Simulation summary

compound & space group & system & theory & mean outward relaxation of the nearest neighbours around the defect [Å] & maximum host-atom displacement [Å] \\
\hline
m-hafnium dioxide & - & neutral missing O atom (4-fold site), periodic cell with 24 atoms & DFT-PBE & -0.004 & 0.054 \\
Ti₂CSn MAX phase & - & neutral missing Ti atom, periodic cell with 32 atoms & DFT-PBE & 0.090 & 0.090 \\
CdI2-type platinum diselenide & - & neutral Se-on-Pt antisite, periodic cell with 27 atoms & PBE+D3(BJ) & 0.137 & 0.138 \\
wurtzite indium(III) nitride & P6₃mc & neutral missing In atom, periodic cell with 36 atoms & DFT-PBE & 0.251 & 0.291 \\
Ti₃Ir₃GeSi₂ & P3 & neutral missing Si atom (next to 6 Ir and 3 Ti), periodic cell with 27 atoms & DFT-PBEsol & -0.170 & 0.267 \\
Sc3Y2N5 & I4/mmm & neutral Sc vacancy (site 2 of 2), 50-atom cell & DFT-PBE & 0.219 & 0.289 \\
Cu₂InGaO₄ & P3̄m1 & neutral missing Cu atom, periodic cell with 32 atoms & DFT-PBE & 0.066 & 0.087 \\
ZnSiH₆ & Imma & neutral missing Si atom, periodic cell with 32 atoms & DFT-PBE & -0.238 & 1.356 \\